{"formula": "monoclinic hafnium(IV) oxide", "case": "W in an interstitial position (Wᵢ), q = +3, S = 1/2, approximately C1 symmetry", "xc": "DD-PBE0 on HSE06 geometries", "total net spin on hafnium atoms [electrons]": 0.11, "total net spin on oxygen atoms [electrons]": 0.28, "total net spin on tungsten atoms [electrons]": 0.61}